When Rb2KTlCl4 [R-3m] is calculated with r2SCAN+rVV10, the atomic volume is 28 A^3/atom. We ran PBEsol, of the electrons alone on K2TlInTe4 [I-42m] and found that its n is 3.175 and its refractive index anisotropy (Δn) is 0.684. We ran r2SCAN on tsumoite (BiTe) (remark: only rough, in a semimetal) and found that its middle principal plasma frequency normalised by the highest is 1. We ran r2SCAN on Al2BP3O12 [C2] and found that its atomic volume is 15 A^3/atom.